DFT (PBEsol) predicts that Ta5Ru (C2/m) has a heat of formation of -0.20 eV/atom. PET-OMat-S (machine-learned potential) gives Ta3NbV2C6 (P4mm) a heat of formation of -0.53 eV/atom. PBEsol+D3(BJ) predicts that Sr₂La₂Ag₂SeS₅ (#8) (remark: doubtful: it includes the strain energy of another functional's geometry) has a heat of formation of -1.77 eV/atom. SCAN+rVV10 predicts that Y2CuAu (Fm-3m) has a heat of formation of -0.74 eV/atom. RPA@r2SCAN gives CsLi₂P (#166) (remark: doubtful: it includes the strain energy of another functional's geometry) a heat of formation of -0.67 eV/atom. hybrid DFT (HSE06) predicts that CaScCu₂Pb₂ (#164) has a heat of formation of -0.40 eV/atom. hybrid DFT (HSE06) gives BaLu₂O₄ (#227) a heat of formation of -3.41 eV/atom. DFT (r2SCAN) predicts that TaTi₂C₂N (#156) has a heat of formation of -1.20 eV/atom. DFT (PBEsol) predicts that LaYO3 (P-6m2) has a heat of formation of -3.31 eV/atom. RPA@r2SCAN predicts that Mg₂NH (#166) has a heat of formation of -0.64 eV/atom. DFT (r2SCAN) gives NiCoGe2Si2 (R3m) a heat of formation of -0.22 eV/atom. TPSS predicts that BaLaNi₂As₂ (#164) (remark: doubtful: it includes the strain energy of another functional's geometry) has a heat of formation of -0.90 eV/atom. RPA@r2SCAN predicts that NiGaSn (#216) has a heat of formation of -0.28 eV/atom. DFT (PBEsol) predicts that Ti₂Pd₃Ag (#99) has a heat of formation of -0.52 eV/atom. vdW-DF-cx predicts that ZrRuAu₂ (#123) has a heat of formation of -0.40 eV/atom. DFT (r2SCAN) predicts that Na₂ZnGeS₃Te (#8) has a heat of formation of -0.83 eV/atom.